Calculated properties

InGa4P2As3 (Imm2, no. 44), -4.5% (001) biaxial strain, out-of-plane dimension fixed
functional: PET-OMAD-S (machine-learned potential)
energy relative to the unstrained cell: 48.07 meV/atom
mean in-plane stress, positive in tension: -8.382 GPa

V2W2Mo3 (C2/m, no. 12), -1.5% isotropic strain within the (001) plane
functional: PET-OMAD-S (machine-learned potential)
energy relative to the unstrained cell: 8.367 meV/atom
mean in-plane stress, positive in tension: -6.113 GPa

In2Al4P3Sb3 (P3m1, no. 156), -3% isotropic strain within the (0001) plane
functional: SG4
energy relative to the unstrained cell: 17.99 meV/atom
mean in-plane stress, positive in tension: -3.820 GPa

La3Cu2Ge4 (C2/m, no. 12), -1.2% [100] uniaxial strain
functional: MACE-MPA-0 (machine-learned potential)
energy relative to the unstrained cell: 1.034 meV/atom
uniaxial stress, positive in tension: -1.214 GPa

Hf3Ge2 (P4/mbm, no. 127), -3.6% (001) biaxial strain, out-of-plane dimension fixed
functional: PET-OMAD-S (machine-learned potential)
energy relative to the unstrained cell: 48.65 meV/atom
mean in-plane stress, positive in tension: -12.96 GPa

HfZrSi2 (P4/mmm), +3% uniaxial strain along [100]
functional: SevenNet-l3i5 (machine-learned potential)
energy relative to the unstrained cell: 2.674 meV/atom
uniaxial stress, positive in tension: 1.513 GPa

AlB2-type chromium diboride (P6/mmm, no. 191), +3% (0001) biaxial strain, out-of-plane dimension fixed
functional: r²SCAN
remark: doubtful
energy relative to the unstrained cell: 30.14 meV/atom
mean in-plane stress, positive in tension: 19.54 GPa

Cu4ZnHgGe2S2Se6 (Cm, no. 8), +1.5% isotropic strain within the (001) plane
functional: r²SCAN
energy relative to the unstrained cell: 3.369 meV/atom
mean in-plane stress, positive in tension: 1.721 GPa

PtP (R-3m, no. 166), -4.5% (0001) biaxial strain, out-of-plane dimension fixed
functional: PET-MAD-S 1.6 (machine-learned potential)
energy relative to the unstrained cell: 94.33 meV/atom
mean in-plane stress, positive in tension: -22.64 GPa

TiIrSi (Pnma, no. 62), +1% [001] uniaxial strain
functional: PET-OMAD-S (machine-learned potential)
energy relative to the unstrained cell: 1.162 meV/atom
uniaxial stress, positive in tension: 2.634 GPa

Ta2Ru4CoNi (P4/mmm, no. 123), -1% [001] uniaxial strain
functional: r²SCAN
remark: doubtful
energy relative to the unstrained cell: 0.773 meV/atom

Heusler TiCo2Al (Fm-3m), +3% uniaxial strain along [001]
functional: DFT-LDA
remark: doubtful
energy relative to the unstrained cell: 1.005 meV/atom
uniaxial stress, positive in tension: 0.473 GPa

FeCo8 (I4/mmm, no. 139), uniaxial ε_[110] = +2%, ε⊥ = 0
functional: EAM (force field)
energy relative to the unstrained cell: 2.754 meV/atom
uniaxial stress, positive in tension: 3.887 GPa

In2BiSb (P21/m), -0.75% biaxial strain in the (100) plane
functional: MACE-MPA-0 (machine-learned potential)
energy relative to the unstrained cell: 0.485 meV/atom
mean in-plane stress, positive in tension: -0.324 GPa

C4H5NO4Se (P-1), +2.4% uniaxial strain along [010], other dimensions held
functional: MACE-MPA-0+D3(BJ) (machine-learned potential)
energy relative to the unstrained cell: 0.774 meV/atom
uniaxial stress, positive in tension: 0.843 GPa

B1 cadmium(II) telluride, +1.5% isotropic strain within the (110) plane
functional: MACE-MPA-0 (machine-learned potential)
energy relative to the unstrained cell: 2.770 meV/atom
mean in-plane stress, positive in tension: 1.001 GPa

Ti4Co2AgIn4 (P2/m, no. 10), -2.4% isotropic strain within the (001) plane
functional: GGA-PBEsol
energy relative to the unstrained cell: 12.83 meV/atom
mean in-plane stress, positive in tension: -5.001 GPa

D022 NbPd3 (I4/mmm, no. 139), -3% isotropic strain within the (110) plane
functional: PET-OMAD-S (machine-learned potential)
energy relative to the unstrained cell: 32.39 meV/atom
mean in-plane stress, positive in tension: -11.84 GPa

bcc columbium, +5.4% shear, axes [110] and [001]
functional: MS1
remark: doubtful: the k-mesh, or the interpolation on it, may be too coarse
energy relative to the unstrained cell: 2.694 meV/atom
shear stress: 0.808 GPa

TiNbCu4Al2 (P4/mmm, no. 123), -1% isotropic strain within the (001) plane
functional: r²SCAN
remark: doubtful
energy relative to the unstrained cell: 1.597 meV/atom

barium difluoride (P4/nmm, no. 129), -1.5% [110] uniaxial strain
functional: r²SCAN
energy relative to the unstrained cell: 0.586 meV/atom
uniaxial stress, positive in tension: -0.705 GPa

CuGaTeS (Cc, no. 9), +2% isotropic strain within the (001) plane
functional: PET-MAD-S 1.6 (machine-learned potential)
energy relative to the unstrained cell: 4.082 meV/atom
mean in-plane stress, positive in tension: 1.417 GPa

Ba2AuN (Cmcm, no. 63), -2% isotropic strain within the (001) plane
functional: GGA-PBEsol
energy relative to the unstrained cell: 5.156 meV/atom
mean in-plane stress, positive in tension: -1.640 GPa

VRh3 (Pm-3m, no. 221), +2.4% isotropic strain within the (111) plane
functional: CHGNet 0.3.0 (machine-learned potential)
energy relative to the unstrained cell: 13.73 meV/atom
mean in-plane stress, positive in tension: 6.096 GPa